DFT results

| formula | space group | system | lab value | method | result |
|---|---|---|---|---|---|
| Ca₂SnO₄ (calcium tin oxide) | Pbam, #55 | (010) surface | - | r2SCAN | γ_surf 1.44 J/m2 |
| Cu₃Te₂ (copper telluride) | P2₁/m, #11 | (100) surface | - | r2SCAN | workfunction 4.72 eV |
| Rh2CuSb | Fm-3m | - | - | r²SCAN+rVV10, from the Fermi surface | average unscreened plasma frequency 5.11 eV |
| CdBeS₂ (cadmium beryllium sulfide) | Pna2₁, #33 | gap: HSE06, wavelength: 589, thickness: 500 | - | r²SCAN with independent particles and HSE06's gap | polarization anisotropy of the absorption onset 0.10 eV; α(589 nm) 0.00 per μm; theoretical maximum solar cell efficiency for a film 500 nm thick 0.7 %; ion-clamped dielectric constant within the independent-particle approximation (IPA) 5.24; Abbe number (ν_d) 19.9 |
| NiSi2 | Fm-3m | - | density 4.83 g/cm³ (cubic, 298 K) | r2SCAN | density 4.89 g/cm3; ΔE vs. competing phases -29 meV/atom; cohesive energy 5.01 eV per atom; electronic DOS g(E_F) 0.27 per eV per atom |
| intermetallic Mn₄Fe₃Al | Immm, #71 | - | - | r2SCAN | net magnetization 0.00 μB per atom |
| FeTiTaO₆ (iron titanium tantalum oxide) | P4₂nm, #102 | - | - | r²SCAN+U | net magnetization 0.00 μB per atom |
| Sc₃AlC₄ (scandium aluminum carbide) | Immm, #71 | (112) surface | - | the study of adsorption in HSE06+D4 (starting from r²SCAN's structures) | E_ads(O) from HSE06+D4 -2.63 eV |
| BaAgP (barium silver phosphide) | P6₃/mmc, #194 | - | - | r²SCAN+rVV10 | G-modulus 37 GPa; Young modulus 93 GPa |
| Y2Cu3Ga5 | Ibam | - | - | r2SCAN | r2SCAN full-QHA average linear CTE at 300 K 15.4 ×10⁻⁶ K⁻¹; absolute ratio of negative- to positive-Grüneisen mode contributions to thermal expansion at 300 K, calculated with r²SCAN 0.00 % |
| KTlGeTe₅ | I4/mcm, #140 | - | - | HSE06 | calculated smallest direct gap 0.17 eV; calculated E_g^SOC 0.00 eV |
| NbBO₄ | I4₁/amd, #141 | (101) surface | - | the study of adsorption in HSE06+D4 (starting from r²SCAN's structures) | adsorption energy E_ads of OH calculated using HSE06 with the D4 dispersion correction 2.216 eV |